DFT results

Si0.5Ge0.5(100)-(2×1), with one F on each dimer atom, etch step F2(g) → F (on a further Ge) + F (on a further Si), with the surface's Si-Ge and Ge-F parted (the first reaction of F2 near the Si-Si back bond of (*Si)SiF3; once the site has reacted with 2 F2), at a site where one Si atom starts bonded to Si at 2.34, Si at 2.36, Si at 2.38, Ge at 2.40 Å, 1.22 nm² cell by r2SCAN+rVV10 (remark: one random arrangement of the alloy; the saddle may be that of another motion) => F···F separation in the transition state, a bond that is broken 1.41 Å, minimum possible magnitude of the TS imaginary frequency 68 cm⁻¹
Si(100)-(2×1), with one F on each dimer atom, etch step F2(g) → F (on a further Si) + F (on its neighbour Ge and a further Si), with the surface's Ge-Si parted (the first reaction of F2 near the Si-Ge back bond of (*Ge)2SiF2; once the site has reacted with 1 F2; Ge in place of two of the site's Si neighbours), 1.18 nm² cell by r2SCAN+rVV10 (remark: the saddle may be that of another motion) => F···F separation in the transition state, a bond that is broken 1.41 Å, minimum possible magnitude of the TS imaginary frequency 62 cm⁻¹